NaFeO3 (space group Fddd); r²SCAN+U; ρ: 3.81 g/cc; energy above the lowest-energy combination of other phases: 161 meV per atom